conversion of adsorbed Ru(acac)2 and adsorbed O to adsorbed Ru(CH3C(O)CHC(CH2)O)(acac) and adsorbed OH on Ru(0001), acac: acetylacetonate; optB88-vdW//rev-vdW-DF2 (remark: this method puts whole depositions too far uphill); reaction energy with each species adsorbed separately: 0.09 eV